Computed values

LDA+U+SOC predicts that half-Heusler TiCoSb (F-43m) (at 2 GPa) has a lowest ω_opt(Γ) (< 0 if imaginary) of 250.5 cm⁻¹. PET-OMat-S (machine-learned potential) gives ScYN2 (C2/m) a bulk modulus of 168 GPa.